Computed values

| crystal | space group | system | theory | remark | result |
|---|---|---|---|---|---|
| amorphous InGaZnO4 | - | O atom (bonded to 2 In, 1 Ga and 1 Zn; 3.29 Å from the defect) at an O vacancy (charge 0; the missing O was bonded to 3 In and 1 Ga; nearest metals Ga at 1.4 Å, In at 1.9 Å, In at 2.2 Å, In at 2.6 Å and Ga at 3.4 Å) | HSE06 on r²SCAN geometries | such values missed their lab check; a learned potential made the glass | ¹⁷O C_Q -1.77 MHz |
| the gas-phase reaction GeCl3(NEtMe) → GeHCl3 + MeN=CHMe | - | - | transition-state theory on ωB97M(2)//PBE0-D3(BJ) | not checked against measurements | decadic logarithm of k∞ in s⁻¹ at a temperature of 200 °C -18.1; decadic logarithm of k∞ in s⁻¹ at a temperature of 300 °C -12.6; decadic logarithm of k∞ in s⁻¹ at a temperature of 400 °C -8.8 |
| Ta3B2 | P4/mbm | - | rev-vdW-DF2 | - | nearest-neighbor B-B distance 1.893 angstrom; minimum B-Ta distance 2.451 angstrom; nearest-neighbor Ta-Ta distance 2.808 angstrom |
| Cr(CO)6 adsorbed on bare Co(0001) | - | coverage 1.19 per nm², intact | rev-vdW-DF2 | - | min. d(C–Co), adsorbate C to surface Co 1.85 angstrom |
| excess Ti atom in non-crystalline Ta$_{36}$Si$_{14}$N$_{50}$ | - | initial guess: largest voids, structure relaxed, mean across sites | RPBE on r²SCAN geometries | the same calculation in r2SCAN missed its lab check; a learned potential made the glass; the glass settled further at some sites; single hops understate the barrier to diffusion | smallest single-jump activation barrier 1.54 eV; solution energy at the saddle point of the lowest-barrier hop, relative to bulk Ti 0.26 eV |
| AlSb | - | P at the Al position (P$_{Al}$), electrically neutral | DFT (PBEsol) | its small supercell probably lowers the symmetry; from a small supercell, whose images affect the defect strongly | distance between P and its 3 nearest Sb neighbours 2.70 angstrom; k$_{stretch}$(P–Sb) for the 3 nearest Sb atoms 3.2 eV/Å²; P–Sb distance (4th nearest Sb atom) 2.71 angstrom; spring constant along the line from phosphorus to the 4th closest antimony atom 3.0 eV/Å² |
| cubic BN | F$\bar{4}$3m, no. 216 | O at the N position (O$_{N}$), defect charge of +1 | DFT (PBEsol) | - | distance between O and its 4 nearest B neighbours 1.64 angstrom; k$_{stretch}$(O–B) for the 4 nearest B atoms -0.1 eV/Å² |
| antipolar o-ZrO$_{2}$ (100) film (Pbca, freestanding, 6 cation layers thick) | - | ε$_{∥}$ = -3% (biaxial), both faces clean, (hkl) in the 10.1 × 5.3 × 5.1 Å setting | r²SCAN+rVV10 | the same calculation in HSE06 missed its lab check; the k-mesh can miss a band edge | ionisation energy from the bulk band edge (mean of both faces) 8.00 eV |
| decomposition of surface-bound SiCl$_{4}$ to surface-bound SiCl$_{3}$ and chlorine adatom on Mo(110) | - | - | RPBE//rev-vdW-DF2 | not checked against measurements | ΔE of reaction with adsorbates at infinite separation -2.62 eV |
| capture of a free electron by vapor-phase Al(CF$_{3}$)Cl with dissociation to AlCl⁻ + CF$_{3}$ | - | - | B2GP-PLYP-D3(BJ)//ωB97X-D3(BJ) | not checked against measurements | thermodynamic energy threshold E$_{thr}$ at 0 K 1.16 eV |
| W(110) (clean surface) | - | reaction HfCp(NMe2)3 → C11H22HfN3* + H* (by C-H scission; HfCp(NMe2)3 = (cyclopentadienyl)tris(dimethylamido)hafnium) at a full inhibitor layer of 1,2,4-triazole (bound by triazole → C2H3N3*; 2.7 per nm²), lateral cell area: 1.48 nm² | r²SCAN+rVV10 | - | reacting C–H bond distance at the saddle point 1.82 angstrom; reacting H–W bond distance at the saddle point 1.98 angstrom; reacting C–W bond distance at the saddle point 3.31 angstrom |
| CCCHCHCC adsorbed on Al/Ir-terminated IrAl(110) | - | - | optB88-vdW//rev-vdW-DF2 | the same calculation in rev-vdW-DF2 missed its lab check | E$_{form}$ using CH$_{4}$ gas and H$_{2}$ gas as references 8.56 eV |